Calculated properties

Task: estimate the r²SCAN result for GaFeRh2 in P4/mmm.
Answer: first-neighbor distance r(Rh–Ga) 2.59 Å and first-neighbor distance r(Rh–Fe) 2.60 Å